First-principles data

* barium aluminum telluride (Ba₃Al₂Te₆) in C2/c, No. 15: r2SCAN+rVV10 elastic modulus c11 60.7 GPa, elastic modulus c12 10.6 GPa, elastic modulus c13 12.2 GPa, elastic modulus c22 51.3 GPa, elastic modulus c23 20.8 GPa, elastic modulus c33 36.6 GPa
* yttrium hafnium sulfide (YHf₄S₈) in R-3m, No. 166: DFT (r2SCAN) elastic modulus c11 157 GPa, elastic modulus c12 34.8 GPa, elastic modulus c13 35.4 GPa, elastic modulus c33 81.8 GPa, elastic modulus c44 38.7 GPa, elastic modulus c14 -13.8 GPa
* Mg₅Rh₄Ga₂ intermetallic in P-1, No. 2: DFT (r2SCAN) elastic modulus c45 7.1 GPa, elastic modulus c46 4.2 GPa, elastic modulus c56 -13.2 GPa
* MgFe₃(PO₄)₃ in P1, No. 1: r2SCAN+U elastic modulus c11 97.0 GPa, elastic modulus c12 13.8 GPa, elastic modulus c13 14.1 GPa, elastic modulus c22 60.3 GPa, elastic modulus c23 17.3 GPa, elastic modulus c33 36.7 GPa